Computed values

HSE06 (partly with r2SCAN force constants) + T-matrix and Boltzmann transport predicts that the O interstitial in cubic boron arsenide (neutral point defects, number density 1·10²⁰ cm⁻³) (remark: the same calculation in r2SCAN missed its lab check; from a small supercell, whose images affect the defect strongly; rough, as an atom is too loosely held to be harmonic) has a reduction of the lattice thermal conductivity at 300 K of 86 % and an added thermal resistivity at 300 K of 3.8 m K/kW.